When HfCl4 adsorbed on a full inhibitor layer of butanoic acid (bound by nPrCOOH + OH* → C4H7O2* + H2O; 3.4 per nm²), less one molecule per cell, on amorphous SiO2 with 4.1 OH per nm² (1.45 nm² cell, gas at 10 Pa) is calculated with transition-state theory on optB88-vdW//r2SCAN+rVV10 (remark: not checked against measurements; one patch of a glass that a learned potential made; the slab has a lower form; with estimated vibrations), the log10 of the equilibrium fractional coverage by the intact molecule, ignoring reactions (250 °C) is 0.0.